Simulation summary

## CdI2-type NiO2
LDA+U results
volume per atom: 9 Å³/atom

## In3SbSeS (Cmcm, no. 63)
r2SCAN meta-GGA results
average distance from S to its 6 nearest neighbors: 2.888 Å